DFT results

Calculations on the first intermediate in the aqueous cleavage of the B-O bond of B(OH)2-OSi(OH)3 (a cluster model of borosilicate glass) by HF (6 further explicit waters, etchant at 1 mol/L, associative path; at this point: adduct) with B3LYP-D4/C-PCM yield a B-O distance (bond to the leaving group) of 1.441 Å, a B-F distance (new bond) of 1.469 Å and an angle between the new bond and the bond to the leaving group of 109 degrees.

Calculations on the transition state of the gas-phase ligand exchange Ru(acac)3 + BH3 → RuH(acac)2 + BH2OC(CH3)(CHC(CH3)(O)) (doublet path, step 2 of 2; acac: acetylacetonate) with ωB97X-D3(BJ) yield a B-O distance (bond that the reaction forms) of 1.45 Å and a B-O Mayer bond order (bond that the reaction forms) of 0.87.

With B3LYP-D4/C-PCM, we obtain for the intermediate in the aqueous cleavage of the B-O bond of B(OH)2-OSi(OH)3 (a cluster model of borosilicate glass) by HF2⁻ (1 further explicit water, etchant at 1 mol/L, associative path; at this point: adduct) a B-O distance (bond to the leaving group) of 1.446 Å, a B-F distance (new bond) of 1.434 Å and an angle between the new bond and the bond to the leaving group of 108 degrees.